Simulation summary

| Crystal | Symmetry | Functional | E<sub>vac</sub> − E<sub>F</sub> [eV] |
|---|---|---|---|
| monoclinic Ti<sub>5</sub>Al<sub>2</sub> (20-3) | C2/m | r2SCAN | 3.88 |
| orthorhombic ThReB<sub>4</sub> (221) | Cmmm | r2SCAN+rVV10 | 3.88 |
| scheelite-type europium(II) molybdate (001) | - | r2SCAN+U | 4.13 |
| monoclinic Sc<sub>5</sub>HfN<sub>4</sub> (100) | C2/m | r2SCAN | 2.59 |